Simulation summary

At the r2SCAN level, Nb at the Al position in GaAl₇N₈ (space group #8) (ordered alloy, Wyckoff position 4b, coordinated by 4 N at an average distance of 1.89 Å) (remark: the spin is unsure) shows a Nb site-projected magnetic moment inside the PAW augmentation sphere, defect charge -1 of 1.59 μB.